[r2SCAN-D4//ωB97X-D3(BJ)] gas-phase ion-pair formation e⁻ + RuEt(CO) → Ru(CO)⁻ + C2H5⁺ + e⁻ (remark: not checked against measurements): thermochemical threshold at 0 K = 9.46 eV
[B2GP-PLYP-D3(BJ)//ωB97X-D3(BJ)] the gas-phase ion-pair formation e⁻ + Zr(NMe2)(OH)2 → Zr(NMe2)(OH)⁺ + OH⁻ + e⁻ (remark: not checked against measurements): thermochemical threshold at 0 K = 9.61 eV